DFT results

formula, case, functional, remark, result
a-Al₂O₃ with a surface OH coverage of 7.2 per nm², "reaction [C2H5O]* + Mo(PhEt)2 → [C2H5O]Mo(PhEt)* + PhEt (Mo(PhEt)2 = bis(ethylbenzene)molybdenum) at a full inhibitor layer of ethanol (bound by EtOH + OH* → C2H5O* + H2O; 5.4 per nm²), less one molecule per cell,, surface cell area 1.11 nm², p = 10 Pa", transition-state theory on r2SCAN+rVV10, "not checked against measurements; crowded by its periodic images; from a constrained structure, not a true saddle; one patch of a glass that a learned potential made; the slab has a lower form; the top may be a constrained point on the way into the layer; with estimated vibrations", Arrhenius activation energy of the surface reaction starting from the adsorbed state at 250 °C 3.01 eV; base-10 logarithm of the Arrhenius A factor for reaction from the adsorbed precursor state in s⁻¹ at 250 °C 12.2; log10(k/s⁻¹) from the adsorbed state at 250 °C -16.8
a-SiO₂ with a surface OH coverage of 4.1 per nm², "reaction O-H* + Mo(NMe2)4 → O-Mo(NMe2)3* + HNMe2 (Mo(NMe2)4 = tetrakis(dimethylamido)molybdenum) at a full inhibitor layer of (dimethylamino)trimethylsilane (bound by SiMe3(NMe2) + H* → SiC3H9* + C2H7N; 2.8 per nm²), less one molecule per cell,, surface cell area 1.45 nm², p = 10 Pa", transition-state theory on r2SCAN+rVV10, "not checked against measurements; from a constrained structure, not a true saddle; its electronic state is in doubt; one patch of a glass that a learned potential made; the slab has a lower form; with estimated vibrations", Arrhenius activation energy of the surface reaction starting from the adsorbed state at 250 °C 0.95 eV; base-10 logarithm of the Arrhenius A factor for reaction from the adsorbed precursor state in s⁻¹ at 250 °C 9.9; log10(k/s⁻¹) from the adsorbed state at 250 °C 0.8; log10(k_rev/s⁻¹) at 250 °C 1.6; log10 of the reactive sticking coefficient at 250 °C -12.2
bare W(110), "reaction HfCp(NMe2)3 → C11H22HfN3* + H* (by C-H scission; HfCp(NMe2)3 = (cyclopentadienyl)tris(dimethylamido)hafnium) at a full inhibitor layer of hexafluoroacetylacetone (enol) (bound by Hhfac → C5HO2F6* + ½ H2; 2.0 per nm²), less one molecule per cell,, 1.48 nm² cell, gas at 10 Pa", transition-state theory on optB88-vdW//r2SCAN+rVV10, not checked against measurements; an unconfirmed saddle; with estimated vibrations, Arrhenius activation energy of the surface reaction starting from the adsorbed state at 250 °C 1.15 eV; log10(k/s⁻¹) from the adsorbed state at 250 °C 2.0; log10(k_rev/s⁻¹) at 250 °C 0.2; log10 of the reactive sticking coefficient at 250 °C 0.0
clean Ru(0001) surface, "reaction CH3O3S* + H2 → MeSO3H + H* at a full inhibitor layer of methanesulfonic acid (bound by MeSO3H → CH3SO3* + ½ H2; 5.7 per nm²), surface cell area 1.57 nm², p = 10 Pa", transition-state theory on optB88-vdW//r2SCAN+rVV10, r2SCAN+rVV10 missed its lab check on layers' densities and losses; a higher saddle may lie on the way; the reference surface relaxed to a lower form, Arrhenius activation energy of the surface reaction starting from the adsorbed state at 250 °C 1.36 eV; log10(k/s⁻¹) from the adsorbed state at 250 °C -0.2; log10(k_rev/s⁻¹) at 250 °C 12.5; log10 of the reactive sticking coefficient at 250 °C -14.6
a-Si₃N₄ with an areal density of 4.3 per nm² for NH₂ and 4.3 per nm² for NH, "reaction N-H* + SiH4 → N-SiH3* + H2, surface cell area 1.16 nm², p = 10 Pa", transition-state theory on ωB97M-V//r2SCAN+rVV10, r2SCAN+rVV10 missed its lab check on sticking probabilities; its edge-sharing tetrahedra may be unusually reactive; one patch of a glass that a learned potential made; the saddle may be that of another motion; the slab has a lower form, Arrhenius activation energy of the surface reaction starting from the adsorbed state at 250 °C 1.57 eV; log10(k/s⁻¹) from the adsorbed state at 250 °C -4.1; log10(k_rev/s⁻¹) at 250 °C -9.6; log10 of the reactive sticking coefficient at 250 °C -15.8
clean Cu(111) surface, "reaction AlCl3 → AlCl2* + Cl*, surface cell area 0.88 nm², p = 10 Pa", transition-state theory on rev-vdW-DF2//r2SCAN+rVV10, this method missed its lab check on sticking probabilities, "Arrhenius activation energy of the surface reaction starting from the adsorbed state at 250 °C 0.21 eV; log10(k/s⁻¹) from the adsorbed state at 250 °C 10.5; log10(k_rev/s⁻¹) at 250 °C 11.5; log10 of the gross forward rate per site in s⁻¹ at 250 °C, not corrected for the reverse reaction 4.3"
"bare cubic TaN(100), distorted", "reaction H2 → H* + H* (on the surface's metal atoms), 1.54 nm² cell, gas at 10 Pa", transition-state theory on optB88-vdW//r2SCAN+rVV10, r2SCAN+rVV10 missed its lab check on barriers; a structure isn't fully relaxed; its electronic state is in doubt; the ideal slab's distortion is peculiar to this cell, Arrhenius activation energy of the surface reaction starting from the adsorbed state at 250 °C 0.30 eV; log10(k/s⁻¹) from the adsorbed state at 250 °C 9.3; log10(k_rev/s⁻¹) at 250 °C 1.6; log10 of the reactive sticking coefficient at 250 °C -5.3
a-HfO₂ with a surface OH coverage of 6.7 per nm², "reaction O-H* + HfI4 → O-HfI3* + HI at a full inhibitor layer of bis(dimethylamino)dimethylsilane (bound by SiMe2(NMe2)2 + H* → SiC4H12N* + C2H7N; 1.7 per nm²), less one molecule per cell,, surface cell area 1.19 nm², p = 10 Pa", transition-state theory on r2SCAN+rVV10, "not checked against measurements; from a constrained structure, not a true saddle; one patch of a glass that a learned potential made; the top may be a constrained point on the way into the layer; with estimated vibrations", Arrhenius activation energy of the surface reaction starting from the adsorbed state at 250 °C 0.22 eV; base-10 logarithm of the Arrhenius A factor for reaction from the adsorbed precursor state in s⁻¹ at 250 °C 13.5; log10(k/s⁻¹) from the adsorbed state at 250 °C 11.4; log10 of the reactive sticking coefficient at 250 °C 0.0